We ran r²SCAN+U on double perovskite IrCuSr2O6 and found that its largest atomic moment is 1.11 μB, its magnetisation is 0.00 T and its lead of parallel spins over the best other order is -29 meV per magnetic atom. When Sr3HgO in Pm-3m is calculated with r²SCAN+rVV10, the largest atomic moment is 0.22 μB, the magnetisation is 0.00 T, the size of the spin polarisation at Fermi level is 0.00 % and the lead of parallel spins over the best other order is -9 meV per magnetic atom.